First-principles data

Calculations on CF2 on clean α-Al2O3(1-102) (coverage 0.82 per nm², reacted: split into CF (on Al and O) and F (on Al), 1 C-F bond opened) with HSE06-D3//r2SCAN+rVV10 (remark: not checked against measurements; other products may be lower) yield a reactive adsorption energy from the gas (negative if exothermic) of -3.62 eV.
Calculations on the aqueous cleavage of the Si-N bond of SiF3-NHCH3 (a cluster model of SiCN) by HF (3 further explicit waters, etchant at 1 mol/L, associative path) with ωB97M-V/SMD//B3LYP-D4 (remark: this method missed its lab check) yield a TS4 free energy relative to the separate reactants at 25 °C (Si-N breaks, 3 H transfers) of -8.9 kJ/mol and a ΔG_PC relative to isolated reactants (T = 25 °C) of -106.9 kJ/mol.